DFT results

clean (100)-oriented TiN surface, hexanethiol adsorbed, A = 1.16 nm² per cell by r2SCAN+rVV10 (remark: crowded by its periodic images) → nearest-neighbor distance from the molecule's S to surface Ti 2.69 Å, net Bader charge on the adsorbed molecule -0.07 e
bare TiC(100), butanethiol adsorbed, 1.21 nm² cell by r2SCAN+rVV10 → nearest-neighbor distance from the molecule's S to surface Ti 2.70 Å, net Bader charge on the adsorbed molecule -0.02 e